First-principles data

According to DFT (r2SCAN), BaPdCuGa (R3m) has a lowest zone-centre optic mode frequency (negative when imaginary) of 46.73 1/cm.
According to SCAN, Lu2C3N6 (C2/m) (remark: doubtful: it includes the strain energy of another functional's geometry) has an E_form of -0.95 eV/atom.
According to r2SCAN+rVV10, Sn2WMoS8 (P3m1) (remark: without LO-TO splitting) has a highest phonon wavenumber at q = 0 (without LO–TO splitting) of 433 1/cm.
At the MS-PBEl level, IrGe2 (P6/mmm) (remark: doubtful) shows a ⟨vF⟩ of 5.486 10⁵ m/s.
At the DFT (r2SCAN) level, RhBiS (P213) shows an E_form of -0.49 eV/atom.
According to DFT-PBEsol, Ga3AlP2Sb2 (R3m) (under uniaxial strain of +1.2% in the [11-20] direction) (remark: without LO-TO splitting) has a highest phonon wavenumber at q = 0 (without LO–TO splitting) of 426 1/cm.
At the r2SCAN+SOC level, IrAgCu2 (P4/mmm) (P = 2.5 GPa) shows a mean density of states in a window of roughly ±0.2 eV centred on EF of 0.753 states/eV per atom and a ⟨vF⟩ of 3.688 10⁵ m/s.
At the DFT-PBEsol level, TiAuInGa (Pmmm) shows a calculated band gap of 0.00 eV.
According to DFT (r2SCAN), ordered MnIn0.5Ga0.5 (P4/mmm) has a net spin moment of 1.79 μ_B/atom.
According to DFT-PBEsol, Mg2Hg2SeTe3 (P3m1) has a mean atomic volume of 32.5 Å³ per atom.
At the DFT (r2SCAN) level, Cd4HgS2Se3 (R3m) shows a me* of 0.07 mₑ.
According to PET-MAD-S 1.6 (machine-learned potential), PbTaO3 (Pm-3m) has a lowest zone-centre optic mode frequency (negative when imaginary) of 56.34 1/cm.